At the DFT-PBEsol level, the Al_Ge defect in GeSi2N4 in I-42d (1/4 substitution) (remark: doubtful: it includes the strain energy of another functional's geometry) shows a substitution energy of -1.19 eV. At the DFT-PBEsol level, the Si_N defect in In3NP2 in P3m1 (1/4 substitution) shows a substitution energy of 0.21 eV. According to SevenNet-0 (machine-learned potential), S substituting for N (next to 6 Zr) in Hf2Zr2CN3 in R3m (1 in 12) has a substitution energy of 1.61 eV. According to DFT-PBEsol, the In_Si defect in SnNi2LaSi in I4mm (1/5 substitution) (remark: doubtful: it includes the strain energy of another functional's geometry) has a substitution energy of 0.61 eV. According to DFT-r2SCAN, Si substituting for Ga in Th2GaH4 in I4/mcm (1 in 6) has a substitution energy of -0.10 eV. At the DFT-PBE level, Mn substituting for Ti in HfZrTiN3 in P3m1 (1 in 4) (remark: doubtful) shows a substitution energy of 3.63 eV. According to DFT-PBEsol, a vanadium-on-Hf substitution in Zr2TiHfO8 in I-42m (1/5 substitution) has a substitution energy of 5.00 eV. At the MACE-MPA-0 (machine-learned potential) level, Ni substituting for Cr in NbCrP in Pnma (1 in 8) shows a substitution energy of -0.29 eV. At the DFT-r2SCAN level, the Cr_Mn defect in MnMgO2 in C2/m (1/8 substitution) (remark: doubtful: the run may have ended in a false, metastable or unconverged electronic or spin state) shows a substitution energy of 1.26 eV. According to PBE+D3, the Pb_Ga defect in AlGa in R-3m (1/25 substitution) (remark: doubtful: it includes the strain energy of another functional's geometry) has a substitution energy of 0.99 eV. At the DFT (LDA) level, the C_N defect in wurtzite BN (1/18 substitution) shows a substitution energy of 5.12 eV. At the rVV10 level, the Bi_Sb defect in Na3Sb in Cmcm (doped at 1 in 8, biaxially strained by -1.2% in the (11-20) plane) (remark: doubtful: it includes the strain energy of another functional's geometry) shows a substitution energy of 0.28 eV. According to DFT-PBE, Sb substituting for S (site 3 of 3) in W2S3Se in P-6m2 (1 in 18) (remark: doubtful: it includes the strain energy of another functional's geometry) has a substitution energy of 2.81 eV. According to DFT-r2SCAN, the Ag_Hg defect in HgPtMgSi in P63mc (1/8 substitution) (remark: doubtful: it includes the strain energy of another functional's geometry) has a substitution energy of -0.87 eV. At the DFT-PBE level, the Zn_Ga defect in Al3Ga2 in C2/m (1/12 substitution) shows a substitution energy of 0.07 eV. At the PET-MAD-S 1.6 (machine-learned potential) level, Sb substituting for W in WMoN2 in P63/mmc (1 in 8) shows a substitution energy of 4.63 eV. According to optB88-vdW, the Sb_S defect (next to 3 Ge) in SnGeS4 in P-3m1 (1/16 substitution) (remark: doubtful: it includes the strain energy of another functional's geometry) has a substitution energy of 1.60 eV. According to PET-OMat-S (machine-learned potential), Yb substituting for Ti in TiO2 in P6222 (1 in 9) has a substitution energy of 1.10 eV. At the PET-MAD-S 1.6 (machine-learned potential) level, the Sn_As defect (next to 1 Al and 3 Ga) in AlGa2As3 in Imm2 (doped at 1 in 15, biaxially strained by +0.75% in the (001) plane) shows a substitution energy of 1.95 eV. At the LAK level, the Au_Co defect in Co4NbTi in F-43m (1/16 substitution) (remark: doubtful: it includes the strain energy of another functional's geometry) shows a substitution energy of 0.47 eV. At the PET-MAD-S 1.6 (machine-learned potential) level, the Zn_Sc defect in Ge2Sc2Te5 in P-3m1 (1/8 substitution) (remark: doubtful: it includes the strain energy of another functional's geometry) shows a substitution energy of 2.48 eV. According to SevenNet-0 (machine-learned potential), P substituting for S in PtS in P42/mmc (under -0.75% of biaxial strain in the (001) plane, 1 in 16) has a substitution energy of -0.23 eV. At the DFT-PBE level, the Bi_Ge defect in Sn2GeSTe2 in P3m1 (1/4 substitution) shows a substitution energy of 0.31 eV. At the PET-OMAD-S (machine-learned potential) level, the Pb_In defect in CuPt-ordered GaInSb2 (1/7 substitution) shows a substitution energy of 0.70 eV. At the DFT-r2SCAN level, the In_Pb defect in PbSiC2 in R3m (-1% biaxial strain in the (0001) plane (indexed on the ordered cell), 1 in 7) (remark: doubtful: it includes the strain energy of another functional's geometry) shows a substitution energy of -0.87 eV. According to DFT-PBEsol, the O_N defect (site 6 of 8) in Zn4Si3GeN8 in P1 (1/16 substitution) has a substitution energy of -0.10 eV. According to SevenNet-l3i5 (machine-learned potential), Nb substituting for Cu in Cu in Fm-3m (1 in 27) has a substitution energy of 0.57 eV. According to SevenNet-0 (machine-learned potential), the Se_N defect (site 5 of 6) in Al5GaN6 in P3m1 (1/24 substitution) has a substitution energy of 3.59 eV. According to DFT-PBE, the P_Ge defect in Si2CGe in R3m (1/7 substitution) has a substitution energy of -0.88 eV. According to TPSS, the Ba_K defect in K3B2Nb3O12 in P31m (1/6 substitution) (remark: doubtful: it includes the strain energy of another functional's geometry) has a substitution energy of -2.00 eV. At the rVV10 level, Sb substituting for Zr (site 1 of 2) in HfZr2S2Se2Te2 in C2 (1 in 6) shows a substitution energy of 3.45 eV. According to r²SCAN+rVV10, the Cl_S defect in tungstenite (WS2) in P63/mmc (doped at 1 in 16, biaxially strained by +2.4% in the (0001) plane) (remark: doubtful: it includes the strain energy of another functional's geometry) has a substitution energy of 1.56 eV.